Simulation summary

1. Ru (P63/mmc), adsorbed atomic B on the (0001) surface, unreconstructed, with the A step (close-packed, with a square microfacet), on the vicinal (01-19) surface with terraces 10.5 Å wide on average, between A and B steps in turn, one B per 8.1 Å of step, with B at the step, in an fcc hollow, bonded to 2 Ru of the terrace and 1 Ru of the step's edge: GGA-PBEsol (remark: not checked against measurements; on a coarse k-mesh; may be a saddle) relative energy ΔE with respect to the preferred site at the step 1.50 eV
2. TiN (Fm-3m, #225), C adatom on the (100) surface, unreconstructed vicinal (501) surface, steps along [010], terrace width 10.5 Å, one C per 8.4 Å of step length, C at a step site, bound to 1 step-edge and 1 step-foot Ti atoms: GGA-PBEsol (remark: not checked against measurements; the surface rearranges with the guest at the step, so a lower structure may exist; on a coarse k-mesh; may be a saddle) relative energy ΔE with respect to the preferred site at the step 1.96 eV